DFT results

- rhombohedral cesium rubidium mercury antimonide Cs2Rb2HgSb2 in #166: GGA-PBEsol calculated band gap 0.75 eV
- Ag3PS4 in P-43m: vdW-DF-cx incompressibility 61 GPa
- rhombohedral Al7PAs2Sb4 in #160, pressurized to 4 GPa: PBEsol+D3 calculated lowest direct band-gap energy E_dir 0.518 eV
- orthorhombic Mg2CdS2Te in #36: TASK calculated lowest direct band-gap energy E_dir 4.025 eV
- orthorhombic Y4S3O4 in #38: r²SCAN reciprocal of the direction-averaged inverse hole effective mass 0.898 mₑ
- USb2 in P4/nmm: HSE (remark: not the ground state; doubtful: it includes the strain energy of another functional's geometry) ΔH_f -0.72 eV per atom; vs expt.: formation enthalpy = -173.6 kJ/mol (298.15 K, direct reaction calorimetry)
- trigonal HfPtS3Te in #156, +1.5% [0001] uniaxial strain: r²SCAN+rVV10 median optical excitation energy 3.122 eV, strain energy 0.360 meV/atom, uniaxial stress (+ tensile, − compressive) 0.413 GPa
- trigonal magnesium aluminum tin oxide MgAl2SnO6 in #164, pressurized to 4.5 GPa: HSE06+D3 calculated lowest direct band-gap energy E_dir 1.678 eV, median optical excitation energy 12.91 eV
- rhombohedral calcium osmium fluoride CaOsF6 in #166: GGA-PBEsol magnetic moment per atom 0.25 μB per atom
- cubic cesium potassium yttrium bromide Cs2KYBr6 in #225: HSE calculated band gap 5.46 eV
- orthorhombic Zr-Co-Cu compound Zr8Co3Cu in #21, (010) in-plane biaxial strain of +0.5%: MACE-MPA-0 (machine-learned potential) strain energy 0.355 meV/atom, average of the two in-plane principal stresses (tension taken as positive) 0.608 GPa
- trigonal indium manganese vanadium fluoride InMnVF6 in #163: HSE largest on-site spin moment 4.645 Bohr magnetons
- rhombohedral LaH2Cl in #166: PET-OMAD-S+D3(BJ) (machine-learned potential) (remark: without LO-TO splitting) highest Γ-point phonon frequency 1096 cm⁻¹
- monoclinic zirconium titanium tin selenide ZrTi2SnSe8 in #3: r²SCAN+rVV10 N(E) within ~0.4 eV of E_F 0.198 states/eV per atom
- rhombohedral Zr-V-Al compound Zr2VAl3 in #166, AFM stacking of FM (10-11) layers: HSE (remark: doubtful: it includes the strain energy of another functional's geometry) total energy referenced to the ferromagnetically initialised calculation -57.15 meV per V atom
- V8CrW3 in C2/m: MACE-MPA-0 (machine-learned potential) V/N 14.1 Å3/atom